Simulation summary

## OH-terminated α-cristobalite SiO₂(101) bearing 4.9 single Si–OH groups per square nanometer, O atom (in C2H4O; bonded to C, and to Si of the surface) of reacted MeCHO (turned into C2H5O2 (with OH from the slab, on Si)), adsorption density 0.61 nm⁻²
r2SCAN+rVV10 results
remark: other products may be lower
bond distance R(O–C): 1.42 Å
O–Si(surf) bond length: 1.61 Å
z − z(top heavy atom of the adsorbate-free surface): -0.5 Å